Calculated properties

We ran vdW-DF-C09 on zinc-blende CdSe and found that its energy difference ΔE with respect to the wurtzite phase is -2.12 meV/atom.